DFT results

Calculations on Ba2AgBi2 in C2/m with r²SCAN+rVV10 yield a 5p-projected electron count per Ba site in the occupied bands of 6.0, a normalized first moment of the occupied Ba 5p projected density of states about E$_F$ of -14.24 eV, a 4d-projected electron count per Ag site in the occupied bands of 9.9, a normalized first moment of the occupied Ag 4d projected density of states about E$_F$ of -5.23 eV, a 6s-projected electron count per Bi site in the occupied bands of 1.8 and a normalized first moment of the occupied Bi 6s projected density of states about E$_F$ of -10.72 eV.

With DFT-r2SCAN, we obtain for Mg$_4$In$_2$N (magnesium indium nitride) in I4$_1$/amd, #141 an imaginary part of the interband dielectric function at 3 eV of 21 and an imaginary part of the interband dielectric function at 5 eV of 4.2.

Calculations on InTiI4 in C2/m with r²SCAN+U+rVV10 yield a cell volume per atom of 38.0 Å³/atom.

Calculations on intermetallic Hf$_2$Ni$_2$Ga in Cmmm, #65 with DFT-r2SCAN yield a calculated energy band gap of 0.00 eV.